Computed values

| Crystal | System | Functional | Remark | Mean optical permittivity |
|---|---|---|---|---|
| tetragonal (P42/nmc) Hf0.5Zr0.5O2 with Al on 12.5% of the cation sites and Ta on 12.5% of the cation sites | stress-free, one quasi-random Hf12Zr12Al4Ta4O64 cell | LDA | not checked against measurements; the tetragonal cell is distorted, and is tetragonal only on average | 5.20 |